First-principles data

initially bare bixbyite In2O3(111), after adsorbing 10.1 HF per nm², 1.78 nm² cell by r2SCAN+rVV10 (remark: a rebuilt layer, which a real surface needn't reach; from a provisional projection) → mean ICOHP of the intact O–In back bonds before modification, for surface O bonded to 1 H of the added atoms -4.19 eV, mean ICOHP of the intact O–In back bonds after modification, for surface O bonded to 1 added H -2.92 eV